Computed values

We ran DFT-LDA on FeO (I-4m2) (at 3 GPa) and found that its net magnetization is 0.00 Bohr magnetons per atom. When a sheet of CrSBr (+2.4% uniaxial strain in its plane, at right angles to a shortest lattice vector) is calculated with PBEsol+U, the net magnetization is 1.00 Bohr magnetons per atom.